transition-state theory on rev-vdW-DF2//r2SCAN+rVV10 (no better than guessing on published processes) predicts that the initial uptake of MoO2Cl2 with no inhibitor on bare Mo(110) versus amorphous HfO2 with 6.7 OH per nm² (precursor at 10 Pa) (remark: this method missed its lab check on sticking probabilities; first steps on ideal surfaces, not a film's selectivity; one patch of a glass that a learned potential made; this approach missed its lab check on selectivity; uptake on Mo(110) may be too high) has a log10 of the uptake rate ratio of Mo(110) to HfO2 at 250 °C of 0.0, a log10 of the uptake rate ratio of Mo(110) to HfO2 at 400 °C of 0.1 and a log10 of the uptake rate ratio of Mo(110) to HfO2 at 550 °C of 0.4.